{"formula": "a-In–Ga–Zn–O with cation ratio In:Ga:Zn = 2:2:1", "case": "Ga atom (bonded to 4 O at 1.80 to 1.90 Å), quenched sample no. 4, free of defects", "xc": "r2SCAN meta-GGA", "remark": "such values missed their lab check; a learned potential made the glass", "⁷¹Ga QCC (C_Q) [MHz]": 13.1, "η_Q": 0.75}
{"formula": "a-InGaZnO4 at a low density of 5.24 g/cm³", "case": "Ga atom (bonded to 4 O at 1.81 to 1.87 Å) (the higher in coupling of 2 such), quenched sample no. 5, free of defects", "xc": "r²SCAN with semicore states", "remark": "such values missed their lab check; a learned potential made the glass", "⁷¹Ga QCC (C_Q) [MHz]": 16.5}